DFT results

Q: What does HSE06 on r2SCAN geometries give for a Ga atom (bonded to 4 O; 2.24 Å from the defect) at an O vacancy holding one H (charge +1; as H on metal; the missing O was bonded to 2 Ga and 1 Zn; nearest metals Zn at 2.2 Å, Ga at 2.2 Å, Ga at 2.4 Å, Zn at 2.8 Å and Ga at 3.2 Å) in non-crystalline InGaZnO4 (remark: such values missed their lab check; a learned potential made the glass)?
A: The nuclear quadrupole coupling constant C_Q of ⁷¹Ga is -22.4 MHz.